Computed values

PET-OMAD-S+D3(BJ) (machine-learned potential) gives tetragonal Bi1 Cs6 Sb1 (P4/mmm) an alloy formation enthalpy from the Fm-3m parent compounds Cs3Sb and Cs3Bi of -1.572 meV atom⁻¹.